DFT results

SCAN+rVV10 gives a (110)-oriented surface of Al₂CuNi (#123) (4.1 Å thick film) a density of states within about 0.2 eV of the Fermi level of 0.321 states/eV per atom. DFT-LDA gives a (100)-oriented surface of CaMnNiP₂ (#119) (7.5 Å thick film) a density of states within about 0.2 eV of the Fermi level of 0.678 states/eV per atom, a spin polarisation near the Fermi level of -4.60 % and a largest spin moment on one atom of 1.999 μB. hybrid DFT (HSE06) predicts that a (110)-oriented surface of CrW (#221) (6.4 Å thick film) has a density of states within about 0.2 eV of the Fermi level of 0.692 states/eV per atom. DFT (PBEsol) gives a thin film exposing the (110) face of BiInMgSn (ca. 7 Å thick, in the ordered crystal's own setting, outermost In sites occupied by Cd) a density of states within about 0.2 eV of the Fermi level of 0.580 states/eV per atom. DFT (r2SCAN) predicts that a (100)-oriented surface of Au₄Lu (#87) (9.9 Å thick film) has a density of states within about 0.2 eV of the Fermi level of 0.366 states/eV per atom. r2SCAN+rVV10 predicts that a (100)-oriented surface of In₃Ni₇ (#12) (13.0 Å thick film) has a density of states within about 0.2 eV of the Fermi level of 1.032 states/eV per atom. DFT (PBEsol) gives a thin film exposing the (100) face of Al₅Pd₂Zr (ca. 10 Å thick, in the ordered crystal's own setting, outermost Al sites occupied by In) (remark: doubtful) a density of states within about 0.2 eV of the Fermi level of 0.427 states/eV per atom. hybrid DFT (HSE06) gives a (112̄0)-oriented surface of CuIr₄RuW₂ (#156) (5.5 Å thick film) a density of states within about 0.2 eV of the Fermi level of 0.581 states/eV per atom. hybrid DFT (HSE06) predicts that a (100)-oriented surface of Al₄Ti₂Y (#139) (3.4 Å thick film) has a density of states within about 0.2 eV of the Fermi level of 0.866 states/eV per atom. hybrid DFT (HSE06) predicts that the (100) surface of LaZnAl (Pnma) (11.5 Å film) has a density of states within about 0.2 eV of the Fermi level of 0.493 states/eV per atom. DFT-LDA predicts that a (100)-oriented surface of nickel disulphide (NiS₂) (#58) (13.6 Å thick film) has a density of states within about 0.2 eV of the Fermi level of 0.749 states/eV per atom. HSE03 predicts that the (010) surface of PdNiSn4 (P21/c) (7.0 Å film) (remark: doubtful: the cells may differ in a second way, such as a distortion that only some of them made, so their differences needn't come from the stated change) has a density of states within about 0.2 eV of the Fermi level of 0.224 states/eV per atom. rVV10 predicts that CuZnBi (Cmcm) has a density of states within about 0.2 eV of the Fermi level of 0.313 states/eV per atom, a shear modulus (Hill average) of 17.82 GPa, a Young's modulus (Hill average) of 47.39 GPa and a Poisson's ratio (Hill average) of 0.330. MS-PBEl predicts that a (001)-oriented surface of As₂Ni₅Sn (#71) (5.6 Å thick film) has a density of states within about 0.2 eV of the Fermi level of 0.807 states/eV per atom. hybrid DFT (HSE06) predicts that a (100)-oriented surface of BaCoSi₂ (#59) (7.7 Å thick film) has a density of states within about 0.2 eV of the Fermi level of 0.629 states/eV per atom. N12 predicts that Nb₄Ti (#12) has a density of states within about 0.2 eV of the Fermi level of 1.548 states/eV per atom. DFT (PBEsol) gives a (110)-oriented surface of Ag₄HfZn₅ (#123) (4.3 Å thick film) (remark: doubtful) a density of states within about 0.2 eV of the Fermi level of 0.448 states/eV per atom. DFT-LDA predicts that a (100)-oriented surface of Ag₃In (#139) (6.2 Å thick film) has a density of states within about 0.2 eV of the Fermi level of 0.335 states/eV per atom. vdW-DF gives a (101̄0)-oriented surface of Ba₃FeO₆Sb₂ (#164) (5.0 Å thick film) (remark: not the ground state) a density of states within about 0.2 eV of the Fermi level of 0.675 states/eV per atom, a spin polarisation near the Fermi level of -10.25 % and a largest spin moment on one atom of 2.974 μB. optB88-vdW gives a thin film exposing the (100) face of CuO₂Sr (about 9 Å thick, with nickel in place of the outermost copper) a density of states within about 0.2 eV of the Fermi level of 0.354 states/eV per atom, a spin polarisation near the Fermi level of -37.58 % and a largest spin moment on one atom of 0.541 μB. WC gives the (001) surface of Ca4Mg (P-421c) (11.5 Å film) a density of states within about 0.2 eV of the Fermi level of 1.123 states/eV per atom. r2SCAN+rVV10 gives the (010) surface of TiTaW2 (Imm2) (4.5 Å film) a density of states within about 0.2 eV of the Fermi level of 1.272 states/eV per atom. optB86b-vdW predicts that a thin film exposing the (001) face of Pt₂Ta (film thickness ~10 Å) has a density of states within about 0.2 eV of the Fermi level of 0.583 states/eV per atom. DFT (r2SCAN) predicts that a (110)-oriented surface of Al₂InTi₃ (#123) (4.0 Å thick film) has a density of states within about 0.2 eV of the Fermi level of 2.001 states/eV per atom.